Computed values

We ran hybrid DFT (HSE06) on Al3NiPt (P3m1) and found that its calculated Eg is 0.0 eV.
We ran r2SCAN+D3(BJ)-ATM on the Mg₂ScSn₃(010) surface (Cmmm) (7.1 Å thick) and found that its surface formation energy is 0.6 J/m².